First-principles data

Compound, Space group, System, Method, Result
SrCu3(11-20), No. 194, 10.4 Å thick layer, HISS, calculated electronic band gap 0.0 eV
Fe3Co6NiPd5, No. 8, -, EAM (force field), shear modulus (VRH average) 53.90 GPa; Hill-averaged Young's modulus 146.0 GPa; highest zone-center phonon frequency of the computed cell 268.8 cm^-1; polycrystalline Poisson's ratio ν (Hill average) 0.355; longitudinal acoustic velocity (polycrystalline average) 4.957 km/s; polycrystalline shear wave velocity 2.353 km/s
ordered AlSb0.5P0.5, No. 122, -, r2SCAN, "E_mix (ref. AlP and AlSb, both P42/mnm) 77.22 meV atom⁻¹"
Y5ZrSb6, C2/m, "(010) surface, 12.8 Å film", HSEsol, calculated electronic band gap 0.0 eV